Calculated properties

a-GaZnO (Ga:Zn = 2:1), 24 Zn atoms, defect-free, melt-quenched sample 8
functional: r²SCAN
remark: such values missed their lab check; a learned potential made the glass
absolute zinc-67 quadrupolar coupling C_Q averaged over all zinc atoms: 25.1 MHz
magnitude of the ⁶⁷Zn quadrupole coupling constant C_Q averaged over the 3 atoms with 3 O nearest neighbors: 51.8 MHz
magnitude of the ⁶⁷Zn quadrupole coupling constant C_Q averaged over the 20 atoms with 4 O nearest neighbors: 20.8 MHz

a-GaZnO (Ga:Zn = 1:5), 60 Zn atoms, defect-free, melt-quenched sample 4
functional: r²SCAN
remark: such values missed their lab check; a learned potential made the glass
absolute zinc-67 quadrupolar coupling C_Q averaged over all zinc atoms: 22.8 MHz
magnitude of the ⁶⁷Zn quadrupole coupling constant C_Q averaged over the 4 atoms with 3 O nearest neighbors: 53.3 MHz
magnitude of the ⁶⁷Zn quadrupole coupling constant C_Q averaged over the 53 atoms with 4 O nearest neighbors: 20.4 MHz
magnitude of the ⁶⁷Zn quadrupole coupling constant C_Q averaged over the 3 atoms with 5 O nearest neighbors: 23.9 MHz